First-principles data

Al2Ca3In4 (C2/m) by r²SCAN -> spectral extent of optical hyperbolicity 0.00 eV, absorptive part ε2 of the interband dielectric function averaged from 800 to 2500 nm 28
Ce3N8Pm4Y (R-3m) by r²SCAN -> bare plasma frequency ωpl 2.31 eV, vF,rms 3.12 ×10⁵ m/s, product of resistivity and mean free path 34.2 ×10⁻¹⁶ Ω m², minimum unscreened plasma frequency 2.08 eV, ωp,max 2.42 eV, resistivity scaling figure of merit ρλ for the best axis 31.7 ×10⁻¹⁶ Ω m²
La5Pb3 (P63/mcm) by r²SCAN -> worst-axis ρ0λ 144 ×10⁻¹⁶ Ω m², spin polarization of the current 85 %
Fe3TiV2 (P4/mmm) by r²SCAN (remark: metallic, and in good metals electrons carry most of the heat) -> ratio of bulk to shear moduli (K/G) 1.34, longitudinal sound velocity 5.85 km/s, shear sound velocity 3.58 km/s, average sound velocity 3.95 km/s, θD 500 K, minimum lattice thermal conductivity 1.3 W m-1 K-1
CoPSrZn (P4/nmm) by r2SCAN+rVV10 -> bare plasma frequency ωpl 5.02 eV, vF,rms 6.84 ×10⁵ m/s, product of resistivity and mean free path 15.3 ×10⁻¹⁶ Ω m², minimum unscreened plasma frequency 2.31 eV, ωp,max 5.93 eV, resistivity scaling figure of merit ρλ for the best axis 11.4 ×10⁻¹⁶ Ω m²
Al5Ga (P-3m1) by r²SCAN -> mean net atomic charge of Ga from Bader analysis -0.52 e, mean net atomic charge of Al from Bader analysis 0.10 e
C17H15NS (P21) by r2SCAN+rVV10 shifted to the HSE06 gap -> photon energy hν at the 1 per micron onset of direct absorption 3.40 eV, computed E_onset − Eg 0.00 eV, photon energy hν at the 10 per micron onset of direct absorption 3.45 eV, direct absorption coefficient at 589 nm 0.00 per μm, ideal solar cell efficiency η (thickness L = 0.5 μm, direct absorption) 1.6 %
La2Pd2Si (Immm) by r²SCAN -> worst-axis ρ0λ 40.8 ×10⁻¹⁶ Ω m²